Simulation summary

When an H atom (of a hydroxyl; nearest O at 0.984 and 1.89 Å; its O has Zn at 1.97 Å (which has 4 O), In at 2.11 Å (6 O)) at interstitial H (charge +1; as a hydroxyl; nearest metals Zn at 2.5 Å, In at 2.7 Å, Zn at 2.8 Å, Ga at 3.0 Å and Zn at 3.0 Å) in amorphous In-Ga-Zn oxide (In:Ga:Zn = 1:3:2) is calculated with LAK on r²SCAN geometries (remark: such values missed their lab check, which had only other elements; a learned potential made the glass), the ²H quadrupole coupling C_Q (eQV_zz/h) is 0.236 MHz and the asymmetry parameter η of the electric field gradient tensor is 0.07.
When an H atom (of a hydroxyl; nearest O at 0.987 and 1.96 Å; its O has Ga at 2.05 Å (which has 4 O), In at 2.30 Å (6 O), In at 2.39 Å (5 O)) at an O vacancy holding two H (charge +2; as one H on metal and a hydroxyl; the missing O was bonded to 2 In, 1 Ga and 1 Zn; nearest metals Ga at 1.7 Å, Zn at 2.0 Å, In at 2.6 Å, In at 2.9 Å and Ga at 3.1 Å) in amorphous InGaZnO4 with a low mass density of 5.53 g cm⁻³ is calculated with r2SCAN (remark: such values missed their lab check, which had only other elements; a learned potential made the glass), the ²H quadrupole coupling C_Q (eQV_zz/h) is 0.235 MHz and the asymmetry parameter η of the electric field gradient tensor is 0.03.
We ran HSE06 on r²SCAN geometries on an H atom (neighbours Ga at 1.60 Å (which has 3 O), Ga at 1.82 Å (4 O), Zn at 2.24 Å (4 O); nearest O at 2.47 and 2.74 Å) at an O vacancy holding one H (charge +1; as H on metal; the missing O was bonded to 2 Ga and 1 Zn; nearest metals Ga at 1.7 Å, Ga at 1.9 Å, Zn at 2.0 Å, In at 3.2 Å and Zn at 3.4 Å) in In-Ga-Zn oxide (amorphous, 1:1:2 metal atomic ratio) (remark: such values missed their lab check, which had only other elements; a learned potential made the glass) and found that its ²H quadrupole coupling C_Q (eQV_zz/h) is 0.085 MHz and its asymmetry parameter η of the electric field gradient tensor is 0.33.
We ran HSE06 on r²SCAN geometries on an H atom (neighbours In at 1.73 Å (which has 4 O); nearest O at 2.37 and 2.69 Å) at an O vacancy holding two H (charge 0; as two H on metals; the missing O was bonded to 1 In, 1 Ga and 2 Zn; nearest metals Zn at 2.0 Å, Zn at 2.0 Å, Ga at 2.5 Å, In at 2.8 Å and Zn at 3.1 Å) in In-Ga-Zn oxide (amorphous, 2:1:2 metal atomic ratio) (remark: such values missed their lab check, which had only other elements; a learned potential made the glass; includes a lasting rearrangement of the glass) and found that its ²H quadrupole coupling C_Q (eQV_zz/h) is 0.059 MHz and its asymmetry parameter η of the electric field gradient tensor is 0.07.